Calculated properties

At the SevenNet-l3i5 (machine-learned potential) level, CuIn₅Se₈ (F4̄3m, No. 216) shows a formation energy per atom of -0.47 eV per atom.